We ran r2SCAN+rVV10 on C4H10N4S2 (No. 14) and found that its mean electron effective mass is 2.50 electron masses.